Simulation summary

r²SCAN+rVV10 predicts that PuCoCsSe3 (Cmcm) has a states at Fermi level with spin-orbit coupling of 0.27 per eV per atom. DFT (r2SCAN) gives SnPt6Mn (P4/mmm) a states at Fermi level with spin-orbit coupling of 0.76 per eV per atom.